compound, space group, system, method, remark, result
wurtzite BeTe, -, under an applied pressure of 1 GPa, GFN1-xTB (tight binding), -, volume 21 Å³/atom
O6PbTa2, No. 123, uniaxial strain ∥ [001]: +2.25%, r²SCAN, without LO-TO splitting, highest zone-center phonon frequency 833 cm-1
Re2SSe6TeW2, No. 6, -, rVV10, -, volume 22 Å³/atom
CaSnWO6, P312, -, HSE, -, calculated smallest direct gap 4.309 eV; hole mass (harmonic mean over directions) 4.135 m_e
BaZnSi3, I4mm, -, GGA-PBEsol, -, formation energy -0.3 eV/atom
AgBr2Cl4Na2Tl, No. 1, -, r²SCAN+SOC, -, volume 27 Å³/atom
Al2AsSb, No. 160, -, PET-MAD-S 1.6 (machine-learned potential), -, lowest optical phonon at the zone centre (negative if imaginary) 61.59 cm⁻¹; mean lattice thermal conductivity at 300 K 38.27 W/(m K); lattice thermal conductivity across the c axis at 300 K 40.89 W/(m K); lattice thermal conductivity along the c axis at 300 K 33.04 W/(m K); mean lattice thermal conductivity at 300 K with a single isotope of each element 38.95 W/(m K)
MgSSeZn, No. 186, under an applied pressure of 1 GPa, MVS, -, calculated smallest direct gap 3.472 eV
CoGe2Hf, No. 129, "under biaxial strain of +4.5% in the (110) plane, other dimensions fixed", HSE, without LO-TO splitting, highest zone-center phonon frequency 301 cm-1
Cd4SrO5, I4/m, -, TPSS, doubtful: it includes the strain energy of another functional's geometry, formation energy -1.4 eV/atom
PtTa, No. 123, -, PET-OMat-S (machine-learned potential), -, volume 16 Å³/atom
AlCu2GaSe4, No. 82, -, HSE, -, lattice constant a 5.644 Å; lattice constant c 11.07 Å; density 5.080 g/cm³; mean distance to the nearest neighbour 2.417 Å; shortest distance from Se to its first shell of neighbours 2.405 Å; longest distance from Se to its first shell of neighbours 2.442 Å
NaAlO2, P41212, -, HSE, -, calculated band gap 5.5 eV
InNb2O8Sc, No. 3, -, mBJ, doubtful, hole mass (harmonic mean over directions) 2.886 m_e
MnFe2Ga3, Cmmm, -, GGA-PBEsol, -, volume 12 Å³/atom
Ga4InIrY, No. 123, -, SevenNet-0 (machine-learned potential), -, shear modulus (Hill average) 18.20 GPa; Young's modulus (Hill average) 51.06 GPa; elastic constant C11 118.7 GPa; elastic constant C12 64.59 GPa; elastic constant C13 73.15 GPa; elastic constant C33 126.0 GPa
spinel GeNi2O4, -, under an applied pressure of 4 GPa, rigid-ion Morse (force field), -, volume 10 Å³/atom
quaternary Heusler CoMnNiSn, -, +0.5% equibiaxial strain in (001), GGA-PBEsol, -, "density of states within about 0.2 eV of the Fermi level 0.869 states/eV per atom; mean Fermi velocity 3.226 10⁵ m/s; spin polarisation near the Fermi level -45.03 %; largest spin moment on one atom 3.383 μB; energy relative to the unstrained cell -0.156 meV/atom; mean in-plane stress, positive in tension -0.143 GPa"
Au2Cd3, No. 166, -, PET-MAD-S 1.6 (machine-learned potential), doubtful: it relaxed to a cell whose proportions differ from the given one's by over 8%, lowest optical phonon at the zone centre (negative if imaginary) 33.82 cm⁻¹
CuNiPd2Ti2Zn2, No. 115, -, HSE, -, calculated band gap 0.0 eV
Al2MnS2Se2, No. 1, -, HSE, doubtful: two programs disagree under PBEsol, mean distance to the nearest neighbour 2.327 Å; mean distance from the Al site to its 4 nearest neighbours 2.329 Å
NiAs-type IrSn, P63/mmc, at 3 GPa, r²SCAN, -, change in volume -1.685 %
Cl6GeRbSc, No. 149, -0.75% equibiaxial strain in (10-10), MACE-MPA-0 (machine-learned potential), without LO-TO splitting, highest zone-center phonon frequency 282 cm-1
Ta6NiPt3, Amm2, -, OFR2, doubtful: it includes the strain energy of another functional's geometry, formation energy -0.4 eV/atom